First-principles data

Task: estimate the DFT (LDA) result for ordered Sn0.5Ge0.5 in F-43m, cubic (remark: doubtful).
Answer: density of states within about 0.4 eV of the Fermi level 0.068 states/eV per atom